Computed values

Task: estimate the r2SCAN+rVV10 result for V2Se3S (space group Pm).
Answer: exfoliation energy normalised by in-plane area 23.1 meV Å⁻², exfoliation energy per atom 77 meV/atom, monolayer DOS at E_F 0.21 per eV per atom, single-layer band overlap 0.57 eV and vacuum level difference between the two sides of the monolayer 0.19 eV

Q: What does r2SCAN+U+rVV10 give for Ti2IBr3 (space group Pmn21)?
A: The exfoliation energy normalised by in-plane area is 11.9 meV Å⁻², the exfoliation energy per atom is 54 meV/atom and the vacuum level difference between the two sides of the monolayer is 0.04 eV.

Task: estimate the r2SCAN+rVV10 result for AsBaSr (space group P3m1, #156).
Answer: exfoliation energy normalised by in-plane area 39.5 meV Å⁻², exfoliation energy per atom 244 meV/atom, exfoliation energy relative to a lower-energy bulk stacking 40.2 meV Å⁻², monolayer DOS at E_F 1.40 per eV per atom and vacuum level difference between the two sides of the monolayer 0.05 eV

Task: estimate the r2SCAN+rVV10 result for TaS2 (space group P63/mmc).
Answer: exfoliation energy normalised by in-plane area 22.1 meV Å⁻², exfoliation energy per atom 70 meV/atom and IE (monolayer) 6.13 eV